Calculated properties

Q: What does r²SCAN+D4 give for GaTiTeSe2Cl (P-3m1)?
A: The energy relative to competing phases is 67 meV per atom.

Q: What does r²SCANh give for Pb₇PdTi₁₆O₄₀ (Amm2) (remark: with spin-orbit coupling)?
A: The energy relative to competing phases is 61 meV per atom.